Computed values

| Formula | System | Theory | Remark | Result |
|---|---|---|---|---|
| distorted bare cubic TaN(100) surface | reaction MoOCl4 → MoOCl3* + Cl*, supercell area 1.54 nm², p_gas = 10 Pa | transition-state theory on r²SCAN+rVV10 | this method missed its lab check on sticking probabilities; a bond of the adsorbed molecule is much longer than in the gas; a structure isn't fully relaxed; other bonds change too; the ideal slab's distortion is peculiar to this cell | log₁₀ of the net reaction rate per surface site (s⁻¹) at 150 °C, side reactions ignored 4.2; log₁₀ of the net reaction rate per surface site (s⁻¹) at 250 °C, side reactions ignored 4.1; log₁₀ of the net reaction rate per surface site (s⁻¹) at 350 °C, side reactions ignored 4.0; log₁₀ of the net reaction rate per surface site (s⁻¹) at 450 °C, side reactions ignored 3.7 |
| clean Cu(111) | reaction [C4H9S]* + SiH3(NSi2H6) → NSi2H6* + [C4H9S]SiH3 at a full inhibitor layer of butanethiol (bound by BuSH → C4H9S* + ½ H2; 6.1 per nm²), less one molecule per cell,, supercell area 1.48 nm², p_gas = 10 Pa | transition-state theory on r²SCAN+rVV10 | not checked against measurements; an unconfirmed saddle; other bonds change too; with estimated vibrations | log₁₀ of the net reaction rate per surface site (s⁻¹) at 150 °C, side reactions ignored -21.1; log₁₀ of the net reaction rate per surface site (s⁻¹) at 250 °C, side reactions ignored -17.5; log₁₀ of the net reaction rate per surface site (s⁻¹) at 350 °C, side reactions ignored -15.0 |